clean TiN (100) facet, reaction [C8H17O3P]H* + MoCl5 → [C8H17O3P]MoCl4* + HCl at a full inhibitor layer of octylphosphonic acid (bound by OctPO3H2 → PC8H18O3* + ½ H2; 5.0 per nm²), 1.78 nm² supercell
functional: r2SCAN+rVV10
remark: not checked against measurements
ΔE, separated reactants → adsorbed products: -1.58 eV
reaction energy from the separated reactants to the separated products: -0.94 eV

dehydrated surface of amorphous SiO2 bearing strained, exposed Si centers and 1.4 free OH groups per square nanometer, reaction Ru(EtCp)2 → RuC14H17* + H* (Ru(EtCp)2 = bis(ethylcyclopentadienyl)ruthenium) at a full inhibitor layer of aniline (bound by aniline → C6H6N* + H*; 1.4 per nm²), less one molecule per cell,, at a gas pressure of 10 Pa, in a 1.45 nm² simulation cell
functional: transition-state theory on r2SCAN+rVV10
remark: not checked against measurements; an unconfirmed saddle; crowded by its periodic images; one patch of a glass that a learned potential made; the slab has a lower form; with estimated vibrations
common logarithm of the net per-site reaction rate in s⁻¹ at 150 °C, competition from other reactions ignored: 0.4
common logarithm of the net per-site reaction rate in s⁻¹ at 250 °C, competition from other reactions ignored: -0.3
common logarithm of the net per-site reaction rate in s⁻¹ at 350 °C, competition from other reactions ignored: -0.8

amorphous HfO2 with 6.7 OH/nm², reaction O-H* + HfCp(NMe2)3 → O-Hf(C5H5)(NMe2)2* + HNMe2 (HfCp(NMe2)3 = (cyclopentadienyl)tris(dimethylamido)hafnium) at a full inhibitor layer of trimethoxy(phenyl)silane (bound by SiPh(OMe)3 + H* → SiC8H11O2* + CH4O; 2.5 per nm²), 1.19 nm² supercell
functional: optB88-vdW//r2SCAN+rVV10
remark: not checked against measurements; a structure isn't fully relaxed; from a constrained structure, not a true saddle; one patch of a glass that a learned potential made
apparent barrier (transition state vs. separated reactants): 5.13 eV
reaction barrier from the adsorbed state: 6.19 eV
increase in TS energy caused by the inhibitor, relative to the uninhibited surface, each at its best site: 6.86 eV

(0001) surface of ruthenium with all fcc hollow sites occupied by hydrogen atoms, reaction Hf(NEtMe)4 → Hf(NEtMe)3* + NEtMe* (Hf(NEtMe)4 = tetrakis(ethylmethylamido)hafnium), 1.01 nm² supercell
functional: rev-vdW-DF2//r2SCAN+rVV10
remark: not checked against measurements
reaction energy with the products still adsorbed and the surface annealed, referenced to the separated reactants: -0.44 eV

bare W(110) surface, reaction Al(iBu)3 → Al(iBu)2* + iBu* (Al(iBu)3 = triisobutylaluminium) at a full inhibitor layer of (dimethylamino)trimethylsilane (bound by SiMe3(NMe2) → SiC5H14N* + ½ H2; 2.0 per nm²), 1.48 nm² supercell
functional: r2SCAN+rVV10
remark: not checked against measurements; the inhibitors move aside, over an unknown barrier
ΔE, separated reactants → adsorbed products: 0.61 eV

bare Cu(111), Co(CO)3(NO) adsorbed on a full inhibitor layer of aniline (bound by aniline → C6H6N* + ½ H2; 5.4 per nm²), less one molecule per cell,, 1.48 nm² cell, gas at 10 Pa
functional: transition-state theory on rev-vdW-DF2//r2SCAN+rVV10
remark: not checked against measurements; with estimated vibrations
log10 θ_eq of the intact molecule at 250 °C, neglecting reactions: -11.3

a-Si3N4 slab terminated by NH2 (4.3 nm⁻²) and NH (4.3 nm⁻²), reaction N-H* + Mn(EtCp)2 → N-Mn(EtCp)* + EtCpH (Mn(EtCp)2 = bis(ethylcyclopentadienyl)manganese), 1.16 nm² supercell
functional: r2SCAN+rVV10
remark: its edge-sharing tetrahedra may be unusually reactive; one patch of a glass that a learned potential made; the slab has a lower form
product-state length of the newly formed Mn–N bond: 1.98 Å